DFT results

H5BNCl (Cmc21) / r2SCAN+rVV10 / shear modulus: 8 GPa / Young's modulus of elasticity: 19 GPa
Ag2Te4O11 (P-1) / DFT (r2SCAN) / shear modulus: 40 GPa / Young's modulus of elasticity: 106 GPa
Hg24Zn7NbSe32 (mercury zinc niobium selenide) (I-42m) / r2SCAN+rVV10 / shear modulus: 15 GPa / Young's modulus of elasticity: 40 GPa
PtGe64 (platinum germanide) (R-3m) / DFT (r2SCAN) / shear modulus: 52 GPa / Young's modulus of elasticity: 125 GPa
intermetallic MgNbPt2 (P4/mmm) / DFT (r2SCAN) / shear modulus: 97 GPa / Young's modulus of elasticity: 245 GPa
NdMn4Al8 (I4/mmm) / DFT (r2SCAN) / shear modulus: 78 GPa / Young's modulus of elasticity: 182 GPa
CrFe15P64 (C2) / DFT (r2SCAN) / shear modulus: 127 GPa / Young's modulus of elasticity: 294 GPa
Y2O2(CO3) (Cmcm) / DFT (r2SCAN) / shear modulus: 57 GPa / Young's modulus of elasticity: 151 GPa
Mg11Mn2O13 (magnesium manganese oxide) (Immm) / r2SCAN+U / shear modulus: 120 GPa / Young's modulus of elasticity: 290 GPa
FeNi12Ge3 (iron nickel germanide) (P4/mmm) / DFT (r2SCAN) / shear modulus: 99 GPa / Young's modulus of elasticity: 257 GPa
CaGeF6 (R-3) / DFT (r2SCAN) / shear modulus: 18 GPa / Young's modulus of elasticity: 36 GPa
CeRu2OsB2 (cerium ruthenium osmium boride) (Cmmm) / DFT (r2SCAN) / shear modulus: 117 GPa / Young's modulus of elasticity: 305 GPa
NiAl2O4 (nickel aluminum oxide) (Imma) / r2SCAN+U+rVV10 / shear modulus: 119 GPa / Young's modulus of elasticity: 305 GPa
intermetallic CaAuBi (F-43m) / DFT (r2SCAN) / shear modulus: 28 GPa / Young's modulus of elasticity: 71 GPa
Gd8Ga7BO24 (P-1) / DFT (r2SCAN) / shear modulus: 76 GPa / Young's modulus of elasticity: 194 GPa
GdSnSbO6 (P312) / DFT (r2SCAN) / shear modulus: 71 GPa / Young's modulus of elasticity: 185 GPa